First-principles data

At the r2SCAN+rVV10 level, orthorhombic CuSeY₂ [Cmcm] shows a crystallographic density D_x of 5.84 g/cm3, a signed distance to the hull of all other phases (positive above) of 12 meV per atom, an E_coh of 5.03 eV atom⁻¹ and a total density of states (TDOS) at E_F of 0.52 per eV per atom. At the Boltzmann equation in r2SCAN level, monoclinic Se₂TeZn₃ [Cc] shows a relative coherence contribution to the lattice thermal conductivity at 300 K (BTE, r2SCAN) of 2.00 %, a ratio of maximum to minimum directional lattice thermal conductivity at 300 K from the Boltzmann transport equation with the r2SCAN functional of 1.14, a lowest principal lattice thermal conductivity at 300 K from the phonon Boltzmann equation with r2SCAN force constants of 10.04 W/mK, a mean relative phonon linewidth at 300 K (r2SCAN) of 1.0 % and an isotropic average of the lattice thermal conductivity tensor at 300 K (Boltzmann transport, r2SCAN meta-GGA) of 10.82 W/mK. According to r²SCAN, Sr3Al2O6 [R-3c] has a crystallographic density D_x of 4.06 g/cm3, a signed distance to the hull of all other phases (positive above) of 18 meV per atom and an E_coh of 5.89 eV atom⁻¹. At the r2SCAN+rVV10 level, KNbS2 [P63/mmc] shows a formation energy from the elements of -1.4 eV atom⁻¹. At the r2SCAN+rVV10 level, cubic ordered Mg₀.₂₅Zn₀.₇₅S [P-43m] shows a crystallographic density D_x of 3.60 g/cm3, a signed distance to the hull of all other phases (positive above) of 27 meV per atom and an E_coh of 3.52 eV atom⁻¹. At the r2SCAN+rVV10 level, the (111) surface of NiInSb [F-43m] (no spin) shows a surface energy per unit area of 0.8 J m⁻². According to r²SCAN, hexagonal As₂Au₂TbTl [P6₃/mmc] (remark: 4f moments left out) has a net spin moment of 0.0 μ_B/atom. At the r²SCAN level, monoclinic Sn₂Te₅ [C2/m] shows a crystallographic density D_x of 6.22 g/cm3, a signed distance to the hull of all other phases (positive above) of 53 meV per atom, an E_coh of 2.66 eV atom⁻¹ and a total density of states (TDOS) at E_F of 0.55 per eV per atom. At the Boltzmann equation in r2SCAN+rVV10, with S's mass set to 79 level, orthorhombic ordered GeSe₀.₅S₀.₅ [Pmc2₁] (temperature: 300, mass of: S, mass: 79.0) shows an orientation-averaged phonon thermal conductivity at 300 K from the Boltzmann transport equation using r²SCAN and a modified mass for one element of 4.86 W/mK, a maximum directional κ_L at 300 K from the r2SCAN phonon Boltzmann transport equation with one element's mass modified of 9.58 W/mK, a lattice thermal conductivity along the least conductive direction at 300 K (BTE, r2SCAN, one element's atomic mass modified) of 1.50 W/mK, a κ_lat anisotropy ratio (max/min) at 300 K from the r2SCAN phonon BTE with mass substitution on a single element of 6.37, an isotopically pure average lattice thermal conductivity at 300 K (r2SCAN, BTE, one element's mass changed) of 5.04 W/mK and a r²SCAN BTE mode-averaged phonon linewidth normalized by frequency at 300 K with mass substitution on one element of 1.10 %. At the r²SCAN level, a (001)-oriented surface of tetragonal N₄O₃Si₃Y₂ [P-42₁m] shows a surface energy per unit area of 1.9 J m⁻². According to Meep, on r2SCAN, rhombohedral C₂HfNb [R-3m] has an extinction ratio of the wire grid at 365 nm of 30.3 dB and a transmittance of the wire-grid polariser at a wavelength of 365 nm of 65 %. At the r²SCAN level, orthorhombic InMg₂N₄P [Pmn2₁] shows a lattice contribution to the thermal conductivity along a at 300 K (Boltzmann transport, r2SCAN functional) of 33.21 W/mK, a lattice thermal conductivity along the b axis at 300 K (BTE, r2SCAN) of 25.14 W/mK, a r2SCAN BTE lattice thermal conductivity along c at 300 K of 33.75 W/mK, a thermal-conductivity-weighted median phonon mean free path at 300 K from r2SCAN BTE calculations of 361.3 nm, a Tr(κ_L)/3 of the isotopically pure material at 300 K (BTE, r2SCAN functional) of 31.26 W/mK and a four-phonon contribution to the total scattering rate of heat-carrying phonons at 300 K (BTE, r2SCAN) of 2.1 %. At the r2SCAN+rVV10 level, rhombohedral As₃Sn₄ [R3m] shows a crystallographic density D_x of 6.50 g/cm3, a signed distance to the hull of all other phases (positive above) of 76 meV per atom, an E_coh of 3.30 eV atom⁻¹ and a total density of states (TDOS) at E_F of 0.32 per eV per atom. At the r²SCAN level, LuZn3N3 [P63/mmc] shows a lattice contribution to the thermal conductivity along a at 300 K (Boltzmann transport, r2SCAN functional) of 7.53 W/mK, a lattice thermal conductivity along the b axis at 300 K (BTE, r2SCAN) of 7.53 W/mK, a r2SCAN BTE lattice thermal conductivity along c at 300 K of 5.25 W/mK, a thermal-conductivity-weighted median phonon mean free path at 300 K from r2SCAN BTE calculations of 16.6 nm, a Tr(κ_L)/3 of the isotopically pure material at 300 K (BTE, r2SCAN functional) of 7.04 W/mK and a four-phonon contribution to the total scattering rate of heat-carrying phonons at 300 K (BTE, r2SCAN) of 7.5 %. According to r²SCAN, In2Ta3S6 [R32] has a net spin moment of 0.0 μ_B/atom. According to HSE06, SrZr(BO3)2 [R-3] has a theoretical minimum direct band gap of 6.53 eV, a theoretical E_g (with SOC) of 6.53 eV, a crystallographic density D_x of 4.01 g/cm3 and a signed distance to the hull of all other phases (positive above) of -5 meV per atom.